We ran PBE on HfO16Si4TiZr2 in C2 and found that its mean separation ⟨d⟩ between hafnium and its 8 closest neighbors is 2.203 angstrom and its mean separation ⟨d⟩ between titanium and its 8 closest neighbors is 2.155 angstrom.